Calculated properties

Within r²SCAN+rVV10, PdGaS₃ (space group P2/c) is found to have a volume of 20.6 Å³ per atom.

Ni3Pt2Cm4Hf5Ge4As2F10 (space group R3m) was studied in DFT-HSE06, where its volume equals 16.0 Å³ per atom.

Within DFT-r2SCAN, RbKBa₅MgFe₄W₂O₁₉ (space group P6₃mc) is found to have a volume of 15.2 Å³ per atom.

Within r²SCAN+U+rVV10, CoSbF₆ (space group P1̄) is found to have a volume of 13.1 Å³ per atom.